Relaxed structures from a DFT study of the aqueous equilibrium [Pt(OH)4(H2O)2] + NH3 ⇌ [Pt(NH3)(OH)4(H2O)] + H2O

They can include metastable forms and fragments. Learned potentials proposed many of the starting structures.

A dissolved species (9 H, 1 N, 5 O and 1 Pt atoms, singlet), relaxed in B3LYP-D4 in a continuum of water:
16
pbc="F F F"
Pt -0.031 -0.179 0.089
N 1.192 1.495 0.057
H 1.954 1.401 0.737
H 0.675 2.35 0.287
H 1.615 1.62 -0.869
O -0.99 0.615 1.679
O -1.409 0.831 -1.155
O -1.217 -1.783 0.17
O 0.877 -0.904 -1.557
O 1.296 -1.075 1.226
H -1.563 -0.084 2.029
H -2.117 1.209 -0.6
H -1.854 0.209 -1.761
H -0.93 -2.351 -0.564
H 1.621 -1.436 -1.233
H 0.881 -1.92 1.466

A dissolved species (9 H, 1 N, 5 O and 1 Pt atoms, singlet), relaxed in B3LYP-D4 in a continuum of water:
16
pbc="F F F"
Pt 0.221 -0.069 0.069
N -1.665 0.658 0.516
H -1.842 0.564 1.522
H -2.402 0.145 0.02
H -1.752 1.65 0.274
O 1.024 1.75 0.416
O 0.002 0.496 -1.953
O 0.444 -0.532 1.966
O 2.018 -0.813 -0.392
O -0.618 -1.858 -0.33
H 1.245 1.781 1.36
H -0.541 -0.166 -2.421
H 0.877 0.462 -2.385
H 0.22 -1.476 2.02
H 2.659 -0.145 -0.101
H 0.11 -2.447 -0.582

A dissolved species (9 H, 1 N, 5 O and 1 Pt atoms, singlet), relaxed in B3LYP-D4 in a continuum of water:
16
pbc="F F F"
Pt 0.057 -0.021 -0.114
N 0.715 0.865 1.558
H 0.867 0.171 2.299
H 0.026 1.549 1.891
H 1.6 1.353 1.382
O -1.761 0.814 0.121
O -0.64 -0.971 -1.84
O -0.464 -1.605 1.022
O 1.893 -0.795 -0.433
O 0.636 1.57 -1.21
H -2.252 0.213 0.703
H 1.907 -1.636 0.051
H -0.146 -0.668 -2.625
H -0.119 2.179 -1.227
H -0.754 -2.305 0.417
H -1.568 -0.712 -1.997

A dissolved species (9 H, 1 N, 5 O and 1 Pt atoms, singlet), relaxed in B3LYP-D4 in a continuum of water:
16
pbc="F F F"
Pt 0.154 -0.03 -0.117
N -1.755 -0.6 -0.294
H -2.389 0.204 -0.23
H -1.992 -1.263 0.453
H -1.903 -1.063 -1.198
O 0.695 -1.498 -1.391
O 2.158 0.542 0.079
O -0.355 1.522 1.066
O 0.355 -1.324 1.419
O -0.02 1.174 -1.724
H 0.95 -2.252 -0.837
H -0.726 1.167 1.889
H 2.449 0.995 -0.736
H -0.353 2.022 -1.391
H 0.497 -0.804 2.224
H 2.237 1.209 0.788

A dissolved species with 12 outer waters (33 H, 1 N, 17 O and 1 Pt atoms, singlet), relaxed in B3LYP-D4 in a continuum of water:
52
pbc="F F F"
Pt -0.508 -0.17 0.165
N -2.266 0.888 0.011
H -2.435 1.393 0.886
H -3.052 0.247 -0.133
H -2.272 1.578 -0.759
O 0.479 1.538 0.631
O 0.019 0.221 -1.787
O -1.032 -0.462 2.068
O 1.178 -1.266 0.398
O -1.508 -1.848 -0.339
H 0.167 1.842 1.506
H -0.764 0.234 -2.433
H 0.724 -0.398 -2.176
H -0.328 -0.982 2.505
H 1.938 -0.694 0.194
H -0.86 -2.481 -0.694
O 1.858 -1.271 -2.869
H 1.695 -2.139 -2.437
H 2.681 -0.918 -2.446
O 1.013 -3.34 -1.238
H 1.46 -4.137 -0.918
H 1.169 -2.637 -0.546
O 3.135 1.132 0.562
H 2.161 1.334 0.611
H 3.356 0.734 1.435
O 1.437 -1.698 2.976
H 1.528 -2.638 3.195
H 1.404 -1.65 1.974
O -2.021 0.412 -3.388
H -2.273 1.308 -3.075
H -2.662 -0.218 -2.973
O 4.042 -0.135 -1.667
H 4.705 -0.778 -1.374
H 3.729 0.31 -0.837
O 0.142 3.551 -1.091
H 0.878 3.495 -1.719
H 0.281 2.788 -0.458
O -3.444 -1.536 -2.128
H -4.246 -1.314 -1.632
H -2.735 -1.682 -1.434
O -0.91 2.005 3.148
H -0.367 1.985 3.95
H -1.009 1.054 2.879
O 3.666 -0.07 3.032
H 2.888 -0.67 3.129
H 3.595 0.557 3.768
O -2.239 2.876 -2.165
H -2.856 3.621 -2.119
H -1.363 3.214 -1.836
O -3.581 -1.356 2.357
H -3.954 -0.771 3.032
H -2.641 -1.058 2.261
